Calculated properties

With r²SCAN, we obtain for SnCs<sub>2</sub>As<sub>2</sub>O<sub>6</sub> (P-3m1) an effective mass of electrons in the (001) plane of 0.39 m0 and an effective electron mass in the c direction of 5.0 m0.
Calculations on CsSnAs (C2/m) with r2SCAN+rVV10 yield a m<sub>e</sub>* (4° from [100]) of 0.023 m0, an electron effective mass along b of 0.76 m0 and an electron mass 4° off the ab-plane normal of 1.4 m0.
With r2SCAN+rVV10, we obtain for ditin pyrophosphate (P-1) an electron mass 17° off the [111] direction of 0.62 m0, an effective mass of conduction electrons along a direction inclined 28° to the reciprocal lattice vector a* of 1.2 m0 and an electron mass 14° off the [1−11] direction of 1.5 m0.
With r²SCAN, we obtain for CdKRb<sub>2</sub>H<sub>5</sub> (I4/mcm) an effective mass of electrons in the (001) plane of 0.61 m0 and an effective electron mass in the c direction of 0.51 m0.